Ba2LiMg4O24P4TlW2 (space group R3)
functional: r²SCAN
calculated density: 4.99 g/cm^3
energy above the lowest-energy combination of other phases: 55 meV/atom
energy of cohesion: 5.58 eV atom⁻¹

In3Pt2Rb (space group P4/nmm)
functional: r2SCAN+rVV10
G: 18 GPa
modulus of elasticity in tension: 47 GPa

CuP15 (space group P21/c)
functional: HSEsol
calculated bandgap: 1.77 eV

Er2NiRuSiSn2Te (space group P4/nmm)
functional: r²SCAN
remark: 4f moments left out
magnetic moment: 0.00 μB per atom

InNiTe4 (space group P2/m)
functional: r2SCAN+rVV10
cell volume per atom: 26.0 Å³ per atom

CaHfO3 (space group P42mc)
functional: r²SCAN
enthalpy of formation: -3.63 eV atom⁻¹
experimental value: CaHfO3 (Pnma): formation enthalpy = -433 kcal/mol (298 K)

TlAcW2O8 (space group I-4)
functional: r²SCAN
enthalpy of formation: -2.57 eV atom⁻¹

O5TeTi (space group P21/c)
functional: HSE06
calculated direct band gap: 3.73 eV

C2Cr2Fe (space group Cmcm)
functional: r²SCAN
incompressibility: 199 GPa

La2CeNiO6 (space group P4/mmm)
functional: r2SCAN+U
enthalpy of formation: -3.20 eV atom⁻¹

Al5Nb6Zr(11-20) surface (space group P6/mmm)
functional: r²SCAN
surface energy per unit area: 2.00 J m⁻²

Ag4Al2CuF12 (space group P-1)
functional: r2SCAN+rVV10
enthalpy of formation: -2.42 eV atom⁻¹

Ba2H4Pd(112) surface (space group Pnma)
functional: r2SCAN+rVV10
surface energy per unit area: 0.66 J m⁻²

Ca5Ge10Tb4 (space group Cmmm)
functional: r²SCAN
incompressibility: 63 GPa

Cs4KBiTaO3 (space group Cmc21)
functional: r2SCAN+rVV10
magnetic moment: 0.00 μB per atom

Bi15Nd32RhSb16 (space group Pm-3m)
functional: r²SCAN
G: 35 GPa
modulus of elasticity in tension: 87 GPa

As15Cu8O48Te(001) surface (space group C2), slab: large
functional: r²SCAN
energy of oxygen adsorption with the regularized-restored SCAN (r²SCAN) functional: 3.61 eV

AlFe2Ti (space group Fm-3m), compare: mixture
functional: LDA
volume V calculated within the local density approximation (LDA): 11.56 Å³ per atom
formation energy in the local density approximation: -0.485 eV atom⁻¹
maximum local magnetic moment (LDA): 0.50 μB

Pt7Cu2Zn11 (space group P4/mmm)
functional: r²SCAN
incompressibility: 170 GPa

As4Ba3In2 (space group C2/c)
functional: r2SCAN+rVV10
incompressibility: 41 GPa

MgNi5Pd10Ti4 (space group P4/m), neutral Ti vacancy
functional: r²SCAN
change in total supercell magnetisation on introducing a vacancy: 2.59 μB

Al2GaLi3S10Si10Zn4 (space group Cm)
functional: r2SCAN+rVV10
magnetic moment: 0.00 μB per atom

Hf2N2Po (space group C2/c)
functional: HSEsol
cell volume per atom: 18.6 Å³ per atom

ordered CsSn0.5Ge0.5Br3(10-11) surface (space group R3)
functional: r2SCAN+rVV10
surface energy per unit area: 0.20 J m⁻²

IrNiO4 (space group Cmmm)
functional: r²SCAN
calculated density: 8.59 g/cm^3
energy above the lowest-energy combination of other phases: 3 meV/atom
energy of cohesion: 4.82 eV atom⁻¹
Fermi-level density of states: 0.26 per eV per atom

Al6Ca5O24V4 (space group I4122)
functional: r²SCAN
cell volume per atom: 11.4 Å³ per atom

Hf2KN4Ta (space group P63mc)
functional: r²SCAN
cell volume per atom: 12.8 Å³ per atom

CaBeO2 (space group P3121)
functional: r²SCAN
G: 86 GPa
modulus of elasticity in tension: 216 GPa

Fe3NiZr2 (space group P63/mmc)
functional: r²SCAN
incompressibility: 143 GPa

Ag32AuF39Li8 (space group P1), spin-paired calculation
functional: r²SCAN
cell volume per atom: 12.9 Å³ per atom

ordered Ba0.75Sr0.25Te0.5Se0.5(111) surface (space group Pm)
functional: r2SCAN+rVV10
surface energy per unit area: 0.41 J m⁻²

Ca3Cu2Ga9 (space group Immm)
functional: r²SCAN
calculated density: 5.73 g/cm^3
energy above the lowest-energy combination of other phases: 19 meV/atom
energy of cohesion: 3.26 eV atom⁻¹
Fermi-level density of states: 0.20 per eV per atom